ferroelectric Pca2_1 Hf0.5Zr0.5O2(001) film sandwiched between N-terminated TiN(111) electrodes under short-circuit conditions, 8 cation layers thick, ordered alloy, rock-salt TiN strained to match the film, abrupt interfaces, single domain, polarization referenced to cubic fluorite, 1/2 extra O per outermost cation at the top interface, polarization pointing toward that interface by TASK on r2SCAN+rVV10 geometries (remark: not checked against measurements; an electrode reconstructed; an electrode reconstructed in the reference capacitor) -> shift of the top interface's electron barrier from the stoichiometric interface's -1.66 eV
ordered Mg0.75Cd0.25Te (P-43m), Ru in an interstitial position, atomically ordered alloy by DD-RSH-CAM (remark: a lower state may be missing; this method missed its lab check on levels) -> zero phonon line (hole capture at charge 0) 2.13 eV, relaxation energy (hole capture at charge 0) 0.43 eV, emission peak if radiative (hole capture at charge 0) 1.70 eV, emission width at 300 K (hole capture at charge 0) 0.36 eV
Al(CH3) adsorbates on θ-CuAl2(101) with Al/Cu termination, surface cell area 1.41 nm² by r2SCAN+rVV10//rev-vdW-DF2 (remark: not checked against measurements; at best metastable in rev-vdW-DF2) -> mean formation energy per adsorbate (11.4 per nm², against Al(s), CH4(g) and H2(g)) 0.59 eV
transition state of the gas-phase protolysis MoO2(acac)2 + N2H4 → MoO2(NH2NH)(acac) + Hacac, singlet path; Hacac: acetylacetone (enol), acac: acetylacetonate by ωB97X-D3(BJ) -> Mo-O distance (breaking bond) 2.31 Å, Mo-O Mayer bond order (breaking bond) 0.25, H-N distance (breaking bond) 1.65 Å, H-N Mayer bond order (breaking bond) 0.19, Mo-N distance (forming bond) 2.02 Å, Mo-N Mayer bond order (forming bond) 0.97
o-HfO2 (Pca21), F at the O position paired with N at the O position, charge +1, spin 1/2, on the O site with 3 Hf at a mean 2.10 Å and the O site with 3 Hf at a mean 2.10 Å, about C1 symmetry, nucleus: Hf with 1 N at 2.10 Å and 6 O at 2.13 to 2.22 Å, 2.1 Å from the atom with the most spin by PBEsol on HSE06 geometries (remark: the electron may be partly the host's own) -> net spin on the atom (in its Voronoi cell) 0.000 electrons
MoCl5 adsorbed on θ-TaN(0001), with a full layer of NH in the places of the next N, coverage 1.12 per nm², intact by rev-vdW-DF2 (remark: not checked against measurements; an idealized termination) -> adsorption energy (negative if bound) -1.58 eV
complex of added bromine and a trivalent silicon center (back-bonded to three O) near the interface in SiO2-covered polar-face 4H-SiC, 4.6 Å into a-SiO2 from interface 1, SiO2/4H-SiC(0001) (Si face) by HISS (remark: one site in one model; the site was built around H, so may be tight; a lower structure may be missing; not checked against measurements) -> binding energy (positive if bound) relative to a free Br atom (charge 0 before and after) 3.85 eV, binding energy (positive if bound) relative to a free Br atom (Fermi level at the VBM of 4H-SiC) 1.44 eV, binding energy (positive if bound) relative to a free Br atom (Fermi level at mid-gap of 4H-SiC) 3.28 eV, binding energy (positive if bound) relative to a free Br atom (Fermi level at the CBM of 4H-SiC) 3.80 eV
amorphous multicomponent oxide with In, Ga and Zn cations in a mole ratio of 1:4:1, O atom (bonded to 3 Ga and 1 Zn; to 2 Ga and 1 Zn without the defect; 2.30 Å from the defect) at an O vacancy holding one H (charge -1; as H on metal; the missing O was bonded to 1 In and 2 Ga; nearest metals In at 1.8 Å, Ga at 1.8 Å, Ga at 2.4 Å, Ga at 3.2 Å and Ga at 3.3 Å) by DFT-r2SCAN (remark: not checked against measurements; a learned potential made the glass; metals trap two of the electrons, and in HSE06 such forms are almost never as stable as charge +1; without the cell's charged background, about 0.2 eV higher per unit of positive charge; with the core hole its sign may differ) -> initial-state O 1s binding-energy shift (relative to its element's mean in the defect-free film) -0.04 eV, initial-state O 1s binding-energy shift (relative to the same atom without the defect) -0.36 eV